The recoil ejection of HfF5 from the surface of rearranged form of amorphous HfO2 with F, then modified (added HF: 1.7 per nm²) (kick along the outward normal to the group HfF5 as a whole with ligands that it shared with its neighbours, which has 1 Hf-O and 4 F-Hf bonds to the surface and whose Hf lies 1.84 Å below the highest atom, 1.19 nm² cell at 0 K) was studied in r²SCAN (remark: a learned potential made the glass), where its bond length d_Hf–O to the substrate before the impulse equals 1.95 Å, its mean F-Hf bond length between it and the substrate before the kick equals 2.15 Å, its mean hafnium-fluorine bond length within the group before the kick equals 2.05 Å, its net Bader (AIM) charge on the group in the pre-recoil state equals -0.95 e, its Bader partial charge on the recoil hafnium atom before it is kicked equals 2.71 e and its average Bader charge on the bonded Hf neighbours prior to recoil equals 2.68 e.